First-principles data

1. MoSnS<sub>4</sub> [P2/m]: vdW-DF volume 24 Å^3/atom
2. Sn<sub>6</sub>Ni<sub>3</sub>Co<sub>3</sub>Mg [Cmm2]: PET-OMat-S (machine-learned potential) volume 16 Å^3/atom
3. ScB<sub>2</sub>N<sub>3</sub> [R-3c]: rev-vdW-DF2 lowest Γ-point phonon frequency excluding acoustic modes (imaginary reported as negative) -205.4 1/cm
4. AlSrP [P4/nmm]: PBE volume 27 Å^3/atom
5. WTi2VO8 [Pmmm], -0.5% uniaxial strain along [100]: PBE D(E) averaged from about 0.4 eV below to about 0.4 eV above E<sub>F</sub> 0.485 states/eV per atom, spin polarisation near the Fermi level 53.28 %, maximum local spin moment 1.266 Bohr magnetons, strain energy per atom 0.296 meV per atom, uniaxial stress (+ tensile, − compressive) -1.417 GPa
6. InCoAu2Sn2 [Immm]: PBEsol D(E) averaged from about 0.2 eV below to about 0.2 eV above E<sub>F</sub> 0.672 states/eV per atom, spin polarisation near the Fermi level -41.85 %, maximum local spin moment 0.977 Bohr magnetons
7. AgCuCo<sub>2</sub>Nb<sub>2</sub> [Pmma], sheared by +1.5% between the [100] and [010] axes: r²SCAN+rVV10 D(E) averaged from about 0.4 eV below to about 0.4 eV above E<sub>F</sub> 0.954 states/eV per atom, spin polarisation near the Fermi level -0.52 %, maximum local spin moment 1.666 Bohr magnetons
8. YRbOS [Pmm2]: MACE-MPA-0 (machine-learned potential) E<sub>form</sub> -2.1 eV/atom